At the r2SCAN level, an In atom (neighbours O at 2.07, 2.11, 2.22 and 2.36 Å; nearest metal Zn at 2.91 Å; 1.77 Å from the defect) with the most spin in its sphere at an O vacancy (charge +1; the missing O was bonded to 1 In and 3 Zn; nearest metals In at 1.8 Å, Zn at 2.2 Å, Zn at 2.4 Å, Zn at 2.5 Å and Ga at 3.5 Å) in a-InGaZnO4 cooled at a rate of 270 × 10¹² K/s (remark: not checked against measurements; a learned potential made the glass; it may ionize in a larger cell; this method's Ga and In couplings were 30 to 70% too small in two measured radicals; the isotropic part lacks core polarization; this form is never the stable one in HSE06) shows an isotropic ¹¹⁵In hyperfine coupling of 3331 MHz, a principal ¹¹⁵In hyperfine value (smallest in size) of 3256 MHz, a principal ¹¹⁵In hyperfine value (middle in size) of 3260 MHz and a principal ¹¹⁵In hyperfine value (largest in size) of 3476 MHz.